First-principles data

1. orthorhombic hafnium oxide (HfO2) [Pca2_1, orthorhombic], point defect O_i: r²SCAN (remark: the host may rearrange around O_i(+2)) metastable (+1/+2) thermodynamic transition level above the valence band edge 0.03 eV